Simulation summary

| Formula | System | Theory | Remark | Most stable defect charge state with the Fermi energy at the amorphous HfO2 valence-band edge [e] | Stable charge state at the CBM of amorphous HfO2 [e] |
|---|---|---|---|---|---|
| V_O + F near the interface of a-HfO2 on a-SiO2 | 0.3 Å into the amorphous HfO2 from interface 1 | hybrid DFT (HSE06) | one site in one model; shallow levels aren't counted; its depth differs with its charge | 1 | -1 |
| an O vacancy near the interface of amorphous HfO2 on amorphous Al2O3 | 1.9 Å into the amorphous Al2O3 from interface 2, at a site bonded to 3 Al + 1 Hf | hybrid DFT (HSE06) | one site in one model; shallow levels aren't counted; a nearby site is lower; a lower state of another sort isn't counted; a lower structure may be missing | 2 | 0.00 |